First-principles data

formula  symmetry  system  functional  remark  result
γ′-V2O5  -  (100) surface plane  r2SCAN meta-GGA  -  surface energy per unit area 0.25 J m⁻²
BaN2  I4/mmm, tetragonal  -  r2SCAN meta-GGA  -  largest site-resolved magnetic moment 0.24 μ_B; saturation magnetic polarisation J_s 0.00 T; absolute DOS spin polarization at E_F 0.00 %; magnetic energy difference ΔE = E_other − E_FM (lowest-energy other order) -57.4 meV per magnetic atom
Li2CaPaF8  I-4, tetragonal  -  r2SCAN+rVV10  the magnetic order is undecided  magnetization M 0.08 Bohr magnetons per atom
Na4CaCd3Zr2O10  P-1, triclinic  compare: mixture  BEEF-vdW  -  BEEF-vdW formation energy -2.168 eV/atom; BEEF-vdW ensemble spread in E_form 0.259 eV/atom; spread of ΔE = E − E(competing-phase mixture) 4 meV per atom; fraction of ensemble samples in which its formation from the competing phases is energetically favourable 0.00 %
Sr3MnO5  C2/c, monoclinic  -  r2SCAN+U  the magnetic order is undecided  magnetization M 0.11 Bohr magnetons per atom
Pt3Ge2  Pnma, orthorhombic  -  r2SCAN meta-GGA  -  ρ 14.11 g/cm^3; E_compound − E_competing phases 152 meV per atom; cohesive energy per atom 5.25 eV/atom; density of states at the Fermi energy 0.26 per eV per atom
SrZr3CS5  Pnma, orthorhombic  -  r2SCAN meta-GGA  -  ρ 4.25 g/cm^3; E_compound − E_competing phases 141 meV per atom; cohesive energy per atom 5.81 eV/atom
Mn4Ga  R-3m, rhombohedral  -  r2SCAN meta-GGA  -  largest site-resolved magnetic moment 3.74 μ_B; saturation magnetic polarisation J_s 0.00 T; absolute DOS spin polarization at E_F 0.00 %; magnetic energy difference ΔE = E_other − E_FM (lowest-energy other order) -164.5 meV per magnetic atom